Formula, System, Method, Remark, Frequency of the soft mode polarized along a [cm⁻¹], Frequency of the b-polarised soft phonon [cm⁻¹], Soft-mode frequency along the c axis [cm⁻¹], Soft-mode dielectric strength normalised to the sum over all polar phonons (E ∥ a), Relative contribution of the soft mode to the lattice dielectric constant along b, c-axis soft-mode contribution normalized to the c-axis ionic dielectric constant
TiO2 (anatase), "(001) thin film, -0.5% in-plane biaxial strain, I41/amd, ideal anatase cell setting with a ≤ b", LDA, the same calculation in r2SCAN+rVV10 missed its lab check; r2SCAN+rVV10 missed a lab check of how strain shifts anatase's soft mode, 247, 247, 344, 0.71, 0.71, 1
perovskite LaLuO3, "(001) film at -2% biaxial strain, space group P21/m, pseudocubic axes a ≤ b", PBEsol, the same calculation in r2SCAN+rVV10 missed its lab check; r2SCAN+rVV10 missed a lab check of how strain shifts anatase's soft mode, 133, 71, 74, 0.19, 0.24, 0.17
perovskite LaAlO3, "(001) film at +3% biaxial strain, space group Imma, pseudocubic axes a ≤ b", PBEsol, the same calculation in r2SCAN+rVV10 missed its lab check; r2SCAN+rVV10 missed a lab check of how strain shifts anatase's soft mode, 132, 132, 166, 0.52, 0.52, 0.80
"anatase TiO2:Y,Li (2 Y replacing Ti, 2 interstitial Li, 8-formula-unit cell)", "minimum-energy configuration among those examined, no residual stress, sp. gr. P-1, anatase parent-cell axes (a ≤ b)", r2SCAN+rVV10, this method missed its lab check; the anatase cell is partly reconstructed, 165, 181, 137, 0.10, 0.11, 0.12
SrZrO3 perovskite, "(111) film at 0% biaxial strain, space group Pnma, pseudocubic axes a ≤ b ≤ c", PBEsol, the same calculation in r2SCAN+rVV10 missed its lab check; r2SCAN+rVV10 missed a lab check of how strain shifts anatase's soft mode, 112, 141, 141, 0.35, 0.16, 0.16
a (110) superlattice of rock-salt SrO and BaO, "2 and 2 cation planes in turn, stress-free, space group Pmmn, pseudocubic axes a ≤ b", LDA, the same calculation in r2SCAN+rVV10 missed its lab check, 63, 63, 131, 0.36, 0.36, 0.86
RP Ca4Sn3O10, "stress-free P21/c structure, axes of the undistorted Ruddlesden-Popper cell, a ≤ b", LDA, the same calculation in r2SCAN+rVV10 missed its lab check; the Ruddlesden-Popper cell can't hold tilts that may lower it, 307, 307, 158, 0.16, 0.16, 0.11
"TiO2 (rutile phase, 8-f.u. supercell, 1 Ti replaced with Sn)", "(001) film, 0% biaxial strain, space group C2/m, ideal rutile axes with a ≤ b", r2SCAN+rVV10, this method missed its lab check; r2SCAN+rVV10 missed a lab check of how strain shifts anatase's soft mode; undoped rutile TiO2 comes out much too soft, 44, 44, 86, 0.50, 0.50, 0.57
TiO2 with a rutile-type crystal structure, "(001) layer locked in plane to the WO2 lattice, I-4 space group, parent rutile cell with b ≥ a", r2SCAN+rVV10, this method missed its lab check; r2SCAN+rVV10 missed a lab check of how strain shifts anatase's soft mode; undoped rutile TiO2 comes out much too soft, 143, 143, 211, 0.45, 0.45, 0.42
perovskite SrTiO3 with 2 Y for Sr and 1 Sr vacancy in 4 formula units, "lowest arrangement found, stress-free, space group Pm, pseudocubic axes a ≤ b ≤ c", r2SCAN+rVV10, "this method missed its lab check; the cell is polar, so this may be a frozen ferroelectric's response; omits the quantum motion that keeps real SrTiO3 non-polar", 107, 282, 133, 0.14, 0.28, 0.42
anatase-type TiO2 with Ti-site co-doping by 1 Y and 1 Sb per 8 formula units, "configuration: lowest energy found, stress: zero, space group: Cm, axes: ideal anatase with a ≤ b", LDA, "the same calculation in r2SCAN+rVV10 missed its lab check; functionals disagree on whether it's polar; the cell is polar, so this may be a frozen ferroelectric's response", 263, 41, 276, 0.26, 0.16, 0.12
rutile-phase TiO2 containing 2 Ga in place of Ti and 1 vacant O site per 8 formula units, "lowest-energy configuration found, (101) film coherently strained to SnO2, space group P1, ideal rutile axes", PBEsol, "the same calculation in r2SCAN+rVV10 missed its lab check; for one orientation of the dopants; the cell is polar, so this may be a frozen ferroelectric's response; r2SCAN+rVV10 missed a lab check of how strain shifts anatase's soft mode; undoped rutile TiO2 comes out much too soft", 88, 104, 85, 0.30, 0.14, 0.18
SrTiO3 perovskite, "(001) film at +0.5% biaxial strain, space group Ima2, pseudocubic axes a ≤ b", LDA, "the same calculation in r2SCAN+rVV10 missed its lab check; the cell is polar, so this may be a frozen ferroelectric's response; its symmetry isn't settled; r2SCAN+rVV10 missed a lab check of how strain shifts anatase's soft mode; omits the quantum motion that keeps real SrTiO3 non-polar", -23, -23, 48, 0.37, 0.37, 0.14
rock-salt MgO, "(001) film at 0% biaxial strain, space group Fm-3m, pseudocubic axes a ≤ b", LDA, the same calculation in r2SCAN+rVV10 missed its lab check; r2SCAN+rVV10 missed a lab check of how strain shifts anatase's soft mode, 414, 414, 414, 1, 1, 1
TiO2 in the anatase structure with 1 interstitial Mg accompanying 1 Mg-for-Ti substitution per 16 formula units, "zero-stress geometry, most favorable configuration found, SG Pmm2, directions from the ideal anatase cell, a ≤ b", LDA, "the same calculation in r2SCAN+rVV10 missed its lab check; the cell is polar, so this may be a frozen ferroelectric's response", 67, 172, 351, 0.12, 0.19, 0.60
perovskite SrHfO3 with 1 Al for Hf and 1 Ta for Hf in 8 formula units, "lowest arrangement found, stress-free, space group P-1, pseudocubic axes a ≤ b ≤ c", LDA, the same calculation in r2SCAN+rVV10 missed its lab check, 64, 64, 64, 0.13, 0.30, 0.15